| Compound | Symmetry | System | Method | Remark | Result |
|---|---|---|---|---|---|
| Cu2SiSe3 | Cc | +2.25% biaxial strain in the (010) plane, other dimensions held | r²SCAN | doubtful | strain-induced change in total energy 9.725 meV/atom |
| Ca3CuN2O | P4/mmm | +3% uniaxial strain along [001] | SevenNet-l3i5 (machine-learned potential) | - | strain-induced change in total energy 5.369 meV/atom; uniaxial normal stress (compression negative) 3.547 GPa |
| C$_{20}$H$_{16}$Br$_{2}$ | P$\bar{1}$, No. 2 | +0.8% biaxial strain in the (001) plane | rVV10 | - | strain-induced change in total energy 0.095 meV/atom; average in-plane stress (tensile positive) 0.194 GPa |
| Nb$_{9}$AsO$_{25}$ | P4/n, No. 85 | +1.5% uniaxial strain along [110] | PET-MAD-S 1.6 (machine-learned potential) | - | strain-induced change in total energy 1.788 meV/atom; uniaxial normal stress (compression negative) 2.842 GPa |
| Cu$_{6}$Sn | R$\bar{3}$m, No. 166 | +2.25% biaxial strain in the (10-10) plane | GFN1-xTB (tight binding) | - | strain-induced change in total energy 3.023 meV/atom; average in-plane stress (tensile positive) 1.565 GPa |
| Ti$_{3}$HfCN$_{3}$ | P4/mmm, No. 123 | +4.5% uniaxial strain along [110], other dimensions held | PET-OMat-S (machine-learned potential) | - | strain-induced change in total energy 28.78 meV/atom; uniaxial normal stress (compression negative) 19.15 GPa |
| MoCo$_{5}$ | Cmmm, No. 65 | -3% biaxial strain in the (100) plane | MACE-MPA-0 (machine-learned potential) | - | strain-induced change in total energy 24.75 meV/atom; average in-plane stress (tensile positive) -12.69 GPa |
| Ce$_{2}$O$_{2}$Cl$_{5}$ | Cmmm, No. 65 | -1.5% biaxial strain in the (010) plane | r²SCAN | - | strain-induced change in total energy 5.104 meV/atom; average in-plane stress (tensile positive) -2.254 GPa |
| Ca$_{2}$TeF$_{2}$ | P$\bar{3}$m1, No. 164 | -0.5% biaxial strain in the (11-20) plane | GGA-PBEsol | - | strain-induced change in total energy 0.327 meV/atom; average in-plane stress (tensile positive) -0.520 GPa |
| InN | P4$_{2}$/mnm, No. 136 | -1.5% biaxial strain in the (001) plane | AM05 | - | strain-induced change in total energy 3.991 meV/atom; average in-plane stress (tensile positive) -2.429 GPa |
| Cd$_{4}$ZnHgSe$_{5}$Te | Cm, No. 8 | +3% uniaxial strain along [001], other dimensions held | r²SCAN | - | strain-induced change in total energy 5.190 meV/atom; uniaxial normal stress (compression negative) 2.070 GPa |
| gamma-Li$_{3}$PO$_{4}$ | - | +1% biaxial strain in the (010) plane | r2SCAN+D3(BJ)-ATM | - | strain-induced change in total energy 0.721 meV/atom; average in-plane stress (tensile positive) 1.208 GPa |
| MgLa$_{2}$GeO$_{6}$ | R$\bar{3}$, No. 148 | -1% biaxial strain in the (0001) plane | GGA-PBEsol | - | strain-induced change in total energy 2.732 meV/atom; average in-plane stress (tensile positive) -3.499 GPa |
| W$_{2}$Ta$_{3}$Ni | P4/mmm, No. 123 | +6.75% shear strain between [001] and [100] | MACE-MPA-0 (machine-learned potential) | - | strain-induced change in total energy 16.37 meV/atom; τ$_{shear}$ 4.885 GPa |
| BiNS2F6 | Cmmm | +2.25% shear strain between [100] and [010] | SevenNet-0+D3(BJ) (machine-learned potential) | doubtful: it relaxed to a cell whose proportions differ from the given one's by over 8% | strain-induced change in total energy -0.526 meV/atom; τ$_{shear}$ -0.133 GPa |
| rhombohedral BiAlO3 | R3c | -1% biaxial strain in the (11-20) plane | r²SCAN | - | strain-induced change in total energy 2.282 meV/atom; average in-plane stress (tensile positive) -3.001 GPa |